formula & case & theory & remark & quadrupole coupling C_Q of ²H [MHz] & field-gradient asymmetry η \\
\hline
amorphous InGaZnO4 (cooled at 3 K/ps) & H atom (neighbours Ga at 1.65 Å (which has 3 O), Zn at 1.70 Å (3 O); nearest O at 2.52 and 2.75 Å) at an O vacancy holding two H (charge +2; as one H on metal and a hydroxyl; the missing O was bonded to 1 In, 1 Ga and 2 Zn; nearest metals Ga at 1.9 Å, Zn at 2.1 Å, Zn at 2.5 Å, In at 2.6 Å and Ga at 3.5 Å) & LAK on r²SCAN geometries & such values missed their lab check, which had only other elements; a learned potential made the glass; includes a lasting rearrangement of the glass & 0.081 & 0.27 \\